Computed values

formula, space group, system, functional, remark, result
α-cristobalite SiO2(101) slab bearing 4.9 single silanols (≡Si-OH) per square nanometer of surface, -, "band of the O-H stretch of weakly hydrogen-bonded OH bonded to Si (the higher in wavenumber of 2 such; one mode per cell) at the reacting site before the step In-O-H* + HfCl4 → In-O-HfCl3* + HCl (earlier: InMe3 binds at O-H and loses Me as CH4, then H2O replaces the grafted group's Me with OH, releasing CH4 (twice)), simulation cell of 1.6 nm²", DFT (PBEsol), "not checked against measurements; rough, from few k-points", "infrared intensity (per cell, summed over both in-plane directions) 400 km/mol"
HCOO adsorbed on Mo(110) precovered with 2.9 (CH3)3CN per nm², -, 1.75 nm² cell, rev-vdW-DF2, this method missed its lab check on clean surfaces; the clean surface's cell may differ in width, change in adsorption energy from the clean surface (positive if weaker) 0.16 eV
wurtzite GaN, P6_3mc, "calcium-lithium pair (Ca_Ga–Li_i), charge 0, atom: N with 1 Li at 1.85 Å, 3 Ga at 1.93 to 1.94 Å and 1 Ca at 2.23 Å, 1.9 Å from the defect", HSE06 ΔSCF on r²SCAN geometries, such values missed their lab check, core-level N 1s binding-energy shift (relative to the perfect crystal) -0.62 eV
"H/Ge(111) (1 ML, on-top sites)", -, "ordered monolayer of the alkene C14H28 (Ge-H* + R-CH=CH2 → Ge-CH2CH2R*, R = dodecyl), 4.81 molecules/nm², 2 per cell", BEEF-vdW on rev-vdW-DF2 geometries, not checked against measurements, "reaction energy per molecule (from the uncoated surface and the gas, negative if favourable) -1.83 eV"
BBr2(ads) → BBr(ads) + Br(ads) on the W(110) surface, -, -, harmonic transition-state theory on rev-vdW-DF2, this method missed its lab check on barriers, "log10 of the forward rate constant in s⁻¹ (200 °C) 12.3; log10 of the forward rate constant in s⁻¹ (300 °C) 12.3; log10 of the forward rate constant in s⁻¹ (400 °C) 12.3; log10 of the backward rate constant in s⁻¹ (300 °C, per site at unit coverages) 2.3"
freestanding nanosheet of polar Pmn2_1-phase HfO2 with (100) faces and 8 cation layers, -, "H2O adsorbed on both surfaces at 3 per 39 Å² each, indexed to lattice parameters 3.4, 5.1 and 3.8 Å", r²SCAN+rVV10, not checked against measurements, surface stress along the cell's 5.13 Å edge (positive if tensile) -0.22 N/m; surface stress perpendicular to the cell's 5.13 Å edge (positive if tensile) 2.27 N/m; magnitude of the shear surface stress along the cell's 5.13 Å edge 0.02 N/m
HfZrO4, Pc, "W on Hf's site next to a vacancy of O, polar orthorhombic phase, Hf and Zr in alternate (001) planes, charge +2, on the O site with 2 Hf at 2.13 to 2.25 Å and 2 Zr at 2.13 to 2.26 Å, atom: Hf with 6 O at 2.01 to 2.22 Å, 2.4 Å from the defect", r2SCAN meta-GGA, the ground state's spin is unsure, Bader charge of Hf (ground state) 2.61 e; change in the Bader charge of Hf (from the perfect crystal) -0.05 e
H/Si(111) at a coverage of one H on every top-layer Si atom, -, "etch step (*Si)SiBr3 + HF(g) → *SiH + SiBr3F(g) (HF breaking the last Si-Si back bond), in-plane cell area of 1.15 nm²", r²SCAN+rVV10, -, "change in the cell's outward dipole (after the step, with any gaseous product gone, from the surface before the step) 0.18 e Å"
amorphous Ga-Zn mixed oxide with a molar Ga-to-Zn ratio of 1:1, -, "O atom (of a hydroxyl; neighbours Zn at 1.96 Å (which has 4 O), Zn at 2.04 Å (4 O), Zn at 2.12 Å (4 O); H at 0.979 Å; 0.98 Å from the defect) at interstitial H (charge +1; as a hydroxyl; nearest metals Zn at 2.4 Å, Zn at 2.4 Å, Zn at 2.6 Å, Ga at 2.7 Å and Zn at 2.7 Å)", r2SCAN meta-GGA, "not checked against measurements; a learned potential made the glass; includes a lasting rearrangement of the glass; without the cell's charged background, about 0.2 eV higher per unit of positive charge; with the core hole its sign may differ", initial-state O 1s binding-energy shift (relative to its element's mean in the defect-free film) 0.90 eV; initial-state O 1s binding-energy shift (relative to the same atom without the defect) 0.58 eV
amorphous Ga-Zn oxide (Ga:Zn = 2:1), -, "O atom (bonded to 2 Ga; 2.93 Å from the defect) at an O vacancy (charge 0; the missing O was bonded to 3 Ga; nearest metals Ga at 1.4 Å, Ga at 1.6 Å, Ga at 2.0 Å, Zn at 3.4 Å and Ga at 3.5 Å)", LAK on r²SCAN geometries, such values missed their lab check; a learned potential made the glass, quadrupole coupling C_Q of ¹⁷O -5.82 MHz
an N vacancy near the interface of HfO2 on GaN(0001), -, "1.5 Å into the GaN from interface 1, the Ga face, (0001), of GaN against HfO2, at a site bonded to 4 Ga", TASK, one site in one model; the defect moves or rebonds away from this site; includes a wider rearrangement of the stack; not converged with the cell's size; the same calculation in HSE06 missed its lab check, transition level above valence band of GaN (+3/+1) 1.14 eV
acetylacetonate release SiI2OC(CH3)(CHC(CH3)(O))* → acac* + SiI2* on mixed Co/Si-terminated CoSi2(110), -, acac: acetylacetonate, r²SCAN+rVV10//rev-vdW-DF2, the same calculation in rev-vdW-DF2 missed its lab check, activation barrier from the adsorbed reactant 0.51 eV
Y at the hcp Ru Σ7 (21-30)[0001] symmetric tilt GB, -, "solute on the Ru site 2.3 Å away from the interface plane, boundary area of 0.61 nm² per solute atom", r2SCAN meta-GGA, this method missed its lab check, segregation energy from a substitutional site in bulk Ru (negative if bound) -1.73 eV
non-crystalline Si3N4 with surface concentrations [NH2] = 4.3 nm⁻² and [NH] = 4.3 nm⁻², -, "etch step (*N)3Si(OH) + H2O(g) + H2O(g) → (*N)2Si(OH)2 + *NH + H2O(g) (H2O breaking the Si-N back bond, with a second H2O as the proton's relay), Si site with initial bond lengths Si-O 1.65 Å and Si-N 1.74, 1.75, 1.77 Å, breaking the 1.75 Å bond, 1.16 nm² cell", RPBE//r²SCAN+rVV10, "not checked against measurements; one patch of a glass that a learned potential made; one site of one small amorphous model; the surface is metastable, as it has a lower form", "co-adsorption energy of both molecules before reaction (negative if bound) -0.35 eV; reaction energy (from the separated reactants to the separated products, at the best site found) -0.08 eV"
cubic BN, F-43m, "carbon-vacancy pair (CN–VN), charge +1, spin 1/2, about Cs symmetry, nucleus: B with 4 N at 1.55 to 1.60 Å, 2.41 Å from the atom with the most spin", HSE06 hybrid DFT, -, quadrupole coupling eQVzz/h of ¹¹B 0.66 MHz; field-gradient asymmetry η 0.21; net spin on the atom (in its Voronoi cell) 0.007 electrons; net s spin on the atom (in its PAW sphere) 0.001 electrons; net p spin on the atom (in its PAW sphere) 0.004 electrons
4H-SiC, -, "complex of a silicon-on-carbon antisite and vanadium on the silicon site, 4H polytype, charge +1, on the C site with 4 Si at 1.89 Å and the Si site with 4 C at 1.88 to 1.89 Å, atom: C with 3 Si at 1.88 to 1.91 Å and 1 V at 1.91 Å, 1.9 Å from the defect", HSE06 ΔSCF on r²SCAN geometries, such values missed their lab check, core-level C 1s binding-energy shift (relative to the same site in the perfect crystal) 0.35 eV; core-level C 1s binding-energy shift (relative to the mean over C's sites in the perfect crystal) 0.33 eV
bare Ir(111) surface, -, "band of the symmetric Mo-F stretch of F bonded to Mo (one mode per cell) at the reacting site after the step MoF6 → MoF5* + F*, simulation cell of 1.0 nm²", DFT (PBEsol), the product may have lower forms, mean length of the stretching bonds 1.837 Å
a free-standing (-111) film of 6 cation layers cut from monoclinic (P21/c) HfO2, -, "with 2 H2O taken up on each face, doped with 1 Al for Hf and 1 interstitial H per 44 Å² cell, dopants in the outermost cation layer", LDA on r²SCAN+rVV10 geometries, not checked against measurements; sensitive to the arrangement of H, change on doping in the vacuum-level step (face near the dopants minus far face) -0.20 eV
zinc-blende ZnSe, F-43m, "Li on Zn's site next to N on Se's site, in its lowest form at each charge", DD-r²SCAN, not checked against measurements, "lowest principal value of the elastic dipole (positive if it expands the crystal) (charge -1, Fermi level at the valence band top) -9.3 eV; middle principal value of the elastic dipole (positive if it expands the crystal) (charge -1, Fermi level at the valence band top) -9.3 eV; highest principal value of the elastic dipole (positive if it expands the crystal) (charge -1, Fermi level at the valence band top) -7.5 eV"
amorphous In-Ga mixed oxide with a molar In-to-Ga ratio of 2:1, -, "O atom (bonded to 2 In and 2 Ga at 1.89 to 2.42 Å), non-defective cell, melt-quench realization 8", HSE06 on r²SCAN geometries, such values missed their lab check; a learned potential made the glass, quadrupole coupling C_Q of ¹⁷O 2.50 MHz
"intermediate, Si-N cleavage in Si(NH2)3-NH2 by H3PO4 (aq), SiN_x cluster model", -, "6 further explicit waters, etchant at 1 mol/L, associative path; at this point: adduct", ωB97M-V/SMD//B3LYP-D4, -, Si-N Wiberg bond order (bond to the leaving group) 0.48; intrinsic atomic orbital charge on the central Si 1.74 e; intrinsic atomic orbital charge on the leaving N -0.77 e; Si-O Wiberg bond order (new bond) 0.63
α-Al2O3, -, "chromium on the aluminum site (CrAl), charge +2, spin 1/2, about C1 symmetry, nucleus: O with 1 Cr at 1.82 Å and 3 Al at 1.92 to 2.07 Å, 1.82 Å from the atom with the most spin", HSE06 hybrid DFT, -, isotropic ¹⁷O hyperfine coupling a -0.36 MHz; axial ¹⁷O hyperfine coupling b (A∥ = a + 2b) -11.4 MHz; net spin on the atom (in its Voronoi cell) 0.027 electrons; net p spin on the atom (in its PAW sphere) 0.014 electrons
O vacancy occupied by a single H atom in amorphous In-Al-Zn-O (In:Al:Zn = 3:1:2), -, "per-site values, averaged", r²SCAN + transition-state theory, a learned potential made the glass; not checked against measurements; in r2SCAN it would probably ionise first at some sites, "log10 of the lowest-barrier hop's rate per second (charge +1, H moves among the metals, at 100 °C) -4.7; log10 of the lowest-barrier hop's rate per second (charge +1, H moves among the metals, at 250 °C) 0.5; log10 of the lowest-barrier hop's rate per second (charge +1, H moves among the metals, at 400 °C) 3.4"
"layered hexagonal (held flat) AlN with Mg on 12.5% of the cation sites and Zr on 12.5% of the cation sites, with the dopants filling whole columns along c", -, unstrained Al36Mg6Zr6N48 supercell, r²SCAN+rVV10, not checked against measurements, energy relative to the wurtzite phase 154.0 meV per formula unit